Calculated properties

crystal & space group & functional & shear elastic modulus [GPa] & elastic modulus [GPa] \\
\hline
AlAsF6 & R-3 & r2SCAN+rVV10 & 38 & 86 \\